Simulation summary

1. amorphous InGaZnO₄ with a low mass density of 5.24 g cm⁻³, In atom (with a share of the trapped electrons; neighbours O at 2.10, 2.12 and 2.19 Å; nearest metal Zn at 2.53 Å; 1.8 Å from the defect) at an O vacancy (charge 0; the missing O was bonded to 2 In and 1 Zn; nearest metals In at 1.8 Å, Zn at 2.1 Å, In at 2.5 Å, Ga at 3.1 Å and Ga at 3.6 Å): LAK on r²SCAN geometries (remark: such values missed their lab check, which had only other elements; a learned potential made the glass) quadrupole coupling C_Q of ¹¹⁵In 332 MHz, field-gradient asymmetry η 0.89
2. amorphous multicomponent oxide with In, Ga and Zn cations in a mole ratio of 2:1:2, In atom (bonded to 6 O; to 4 O without the defect; 3.13 Å from the defect) at an O vacancy (charge +2; the missing O was bonded to 1 In, 1 Ga and 1 Zn; nearest metals Zn at 2.3 Å, Ga at 2.7 Å, In at 3.0 Å, In at 3.1 Å and Ga at 3.4 Å): HSE06 on r²SCAN geometries (remark: such values missed their lab check, which had only other elements; a learned potential made the glass) quadrupole coupling C_Q of ¹¹⁵In -209 MHz
3. amorphous multicomponent oxide with In, Ga and Zn cations in a mole ratio of 4:1:1, In atom (bonded to 5 O and 1 H; to 5 O without the defect; 2.10 Å from the defect) at an O vacancy holding one H (charge +1; as H on metal; the missing O was bonded to 3 In and 1 Zn; nearest metals Zn at 1.9 Å, In at 2.1 Å, In at 2.2 Å, In at 2.4 Å and In at 3.6 Å): HSE06 on r²SCAN geometries (remark: such values missed their lab check, which had only other elements; a learned potential made the glass) quadrupole coupling C_Q of ¹¹⁵In 226 MHz
4. amorphous multicomponent oxide with In, Ga and Zn cations in a mole ratio of 2:2:1, In atom (bonded to 6 O at 2.10 to 2.35 Å), defect-free, quenched sample 1: HSE06 on r²SCAN geometries (remark: such values missed their lab check, which had only other elements; a learned potential made the glass; the sign means little, as η is near 1) quadrupole coupling C_Q of ¹¹⁵In -139 MHz
5. a-In-Zn-O (cation ratio In:Zn = 1:1), In atom (neighbours O at 2.09, 2.15, 2.20, 2.28 and 2.35 Å; H at 1.97 Å; nearest metal In at 3.36 Å; 1.97 Å from the defect) at an O vacancy holding one H (charge +1; as H on metal; the missing O was bonded to 4 In; nearest metals In at 2.1 Å, In at 2.1 Å, In at 2.4 Å, In at 2.5 Å and In at 3.6 Å): HSE06 on r²SCAN geometries (remark: such values missed their lab check, which had only other elements; a learned potential made the glass) quadrupole coupling C_Q of ¹¹⁵In 206 MHz, field-gradient asymmetry η 0.76
6. am-In₂O₃, In atom (bonded to 6 O; 3.41 Å from the defect) at interstitial H (charge +1; as a hydroxyl; nearest metals In at 2.6 Å, In at 2.6 Å, In at 2.7 Å, In at 3.1 Å and In at 3.3 Å): r2SCAN meta-GGA (remark: such values missed their lab check, which had only other elements; a learned potential made the glass) quadrupole coupling C_Q of ¹¹⁵In 192 MHz, field-gradient asymmetry η 0.85
7. amorphous In-Ga-Zn oxide (In:Ga:Zn = 2:1:1), In atom (bonded to 5 O at 2.05 to 2.20 Å), defect-free, quenched sample 7: r²SCAN with semicore states (remark: such values missed their lab check, which had only other elements; a learned potential made the glass; the sign means little, as η is near 1) quadrupole coupling C_Q of ¹¹⁵In 152 MHz
8. amorphous multicomponent oxide with In, Ga and Zn cations in a mole ratio of 10:1:1, In atom (bonded to 5 O at 2.10 to 2.23 Å), defect-free, quenched sample 4: LAK on r²SCAN geometries (remark: such values missed their lab check, which had only other elements; a learned potential made the glass) quadrupole coupling C_Q of ¹¹⁵In -150 MHz
9. amorphous In-Ga-Zn oxide (In:Ga:Zn = 3:1:2), In atom (bonded to 5 O at 2.04 to 2.21 Å), defect-free, quenched sample 6: r²SCAN with semicore states (remark: such values missed their lab check, which had only other elements; a learned potential made the glass) quadrupole coupling C_Q of ¹¹⁵In -363 MHz
10. amorphous In-Ga-Zn oxide (In:Ga:Zn = 5:1:3), In atom (bonded to 6 O at 2.11 to 2.32 Å), defect-free, quenched sample 2: LAK on r²SCAN geometries (remark: such values missed their lab check, which had only other elements; a learned potential made the glass) quadrupole coupling C_Q of ¹¹⁵In 190 MHz
11. amorphous multicomponent oxide with In, Ga and Zn cations in a mole ratio of 4:2:3, In atom (bonded to 5 O; to 6 O without the defect; 2.06 Å from the defect) at an O vacancy (charge 0; the missing O was bonded to 2 In and 2 Zn; nearest metals In at 2.1 Å, Zn at 2.1 Å, Zn at 2.6 Å, In at 3.2 Å and In at 3.5 Å): LAK on r²SCAN geometries (remark: such values missed their lab check, which had only other elements; a learned potential made the glass; it may ionize in a larger cell; includes a lasting rearrangement of the glass) quadrupole coupling C_Q of ¹¹⁵In 338 MHz
12. a-In-Ga-O (cation ratio In:Ga = 3:1), In atom (bonded to 5 O; to 4 O without the defect; 3.37 Å from the defect) at interstitial H (charge -1; as H on metal; nearest metals In at 1.8 Å, In at 1.9 Å, Ga at 3.1 Å, In at 3.2 Å and In at 3.4 Å): r2SCAN meta-GGA (remark: such values missed their lab check, which had only other elements; a learned potential made the glass; usually not the lowest form at this charge; includes a lasting rearrangement of the glass) quadrupole coupling C_Q of ¹¹⁵In -424 MHz, field-gradient asymmetry η 0.57